Simulation summary

According to r2SCAN+rVV10, antipolar orthorhombic (Pbca) ZrO2 with Y on 6.25% of the cation sites and H on 3.12% of the anion sites (stress-free, one quasi-random Zr30Y2O62H2 cell) has an ECN(H) of 3.0 and an average bond length of H of 2.171 Å.